Crystal  Case  Theory  Remark  B_VRH [GPa]  Hill average of the shear modulus, μH [GPa]
vacancy-compensated Cr-doped Pca2₁ HfO2, Cr on 6.25% of cation sites and vacancies on 1.56% of O sites  fully relaxed, single Hf30Cr2O63 SQS  r2SCAN+rVV10  not checked against measurements  216  111
Al,Ti-codoped polar orthorhombic (Pca2_1) HfO2 with Al on 6.25% and Ti on 3.12% of the cation sites and compensating vacancies on 1.56% of the O sites  fully relaxed, single Hf29Al2TiO63 SQS  HSE06  not checked against measurements; uncertain, as one strain is very soft  183  84